| Crystal | Symmetry | System | Method | Result |
|---|---|---|---|---|
| C$_{7}$MoNb$_{4}$Ta$_{2}$ | R-3m, #166 | tin at the tantalum position, dopant: Sn, 25% | PBEsol | DOS within ~0.4 eV of E$_{F}$ 0.348 states/eV per atom |
| Au$_{4}$Ba$_{8}$Rh | R-3m, #166 | neutral rhodium-on-gold antisite (site 1 of 2), simulation box of 26 atoms | r2SCAN+D3(BJ)-ATM | DOS within ~0.4 eV of E$_{F}$ 0.733 states/eV per atom |
| CuAu-type IrNb | - | scandium at the niobium position, 1 out of 16 | r²SCAN | DOS within ~0.4 eV of E$_{F}$ 0.795 states/eV per atom |
| IrGe4 | P3121 | Mn substituting for Ge (site 1 of 3), 1 in 24 | r2SCAN+rVV10 | DOS within ~0.4 eV of E$_{F}$ 0.241 states/eV per atom; spin polarization near E$_{F}$ 5.27 %; total spin moment m$_{s}$ of the cell 4.082 μ_B; maximum spin magnetic moment on a single atom 4.098 μ_B |
| BaMo2WSe3 | P21/m | - | vdW-DF-cx | DOS within ~0.4 eV of E$_{F}$ 0.482 states/eV per atom |
| Sc4BiSb2 | I-42d | neutral Sc interstitial, 28-atom cell | HSE06 | DOS within ~0.4 eV of E$_{F}$ 0.797 states/eV per atom |
| GeMoSi$_{3}$W | Cmcm, #63 | - | PBEsol | DOS within ~0.4 eV of E$_{F}$ 0.150 states/eV per atom |
| ZrGa2-type Al$_{2}$Ti | - | - | r2SCAN+rVV10 | DOS within ~0.4 eV of E$_{F}$ 0.447 states/eV per atom |
| Zr6SiGe5 | C2 | - | r²SCAN | DOS within ~0.4 eV of E$_{F}$ 0.348 states/eV per atom; energy relative to the composition-weighted average of ZrSi and ZrGe in their Cmcm forms 3.933 meV per atom |
| AuC$_{2}$SiV$_{4}$ | P-6m2, #187 | neutral carbon-on-silicon antisite, simulation box of 32 atoms | PBEsol | DOS within ~0.4 eV of E$_{F}$ 0.670 states/eV per atom |
| Te$_{2}$V | P-3m1, #164 | - | MS-B86bl | DOS within ~0.4 eV of E$_{F}$ 0.656 states/eV per atom; spin polarization near E$_{F}$ 66.90 %; maximum spin magnetic moment on a single atom 1.549 μ_B |
| Mo$_{6}$Ta$_{5}$W | Immm, #71 | neutral molybdenum vacancy defect (next to 7 Ta and 1 W), simulation box of 24 atoms | GAM | DOS within ~0.4 eV of E$_{F}$ 0.827 states/eV per atom |
| Hf$_{2}$S | P6$_{3}$/mmc, #194 | - | r2SCAN+SOC | DOS within ~0.4 eV of E$_{F}$ 0.431 states/eV per atom |
| RuTa$_{3}$ | Fm-3m, #225 | neutral tantalum-on-ruthenium antisite, simulation box of 32 atoms | HSE12s | DOS within ~0.4 eV of E$_{F}$ 0.590 states/eV per atom |
| MgCu9In2 | C2/m | neutral B interstitial, 36-atom cell | WC | DOS within ~0.4 eV of E$_{F}$ 0.339 states/eV per atom |
| ordered Ge$_{0.0625}$Si$_{0.9375}$ | R3, #146 | phosphorus at the silicon position (site 5 of 7), 1 out of 30 | r2SCAN+SOC | DOS within ~0.4 eV of E$_{F}$ 0.181 states/eV per atom |